Computed values

According to CCSD(T)//ωB97X-D3(BJ), the gas-phase ion-pair formation e⁻ + ZnMeCl → ZnMe⁺ + Cl⁻ + e⁻ (remark: not checked against measurements) has a thermochemical threshold energy at 0 K of 8.46 eV.